DFT results

compound	space group	theory	incompressibility [GPa]
Be1 Ge1 N2	Pbam	r2SCAN	208